Simulation summary

Task: estimate the LAK result for AuSbO2 (space group P3m1) (remark: doubtful).
Answer: hole mass (harmonic mean over directions) 1.082 m_e